DFT results

Formula; Space group; Case; Theory; Remark; Result
BaCaZn; P4/mmm; Sr substituting for Ba, 25% Sr; WC; -; N(E) within ~0.4 eV of EF 0.909 states/eV per atom
RaSb2O6; P-31m; (10-11) surface, thickness t = 11.0 Å; rMS-RPBEl; doubtful: it includes the strain energy of another functional's geometry; specific surface energy 0.64 J m⁻²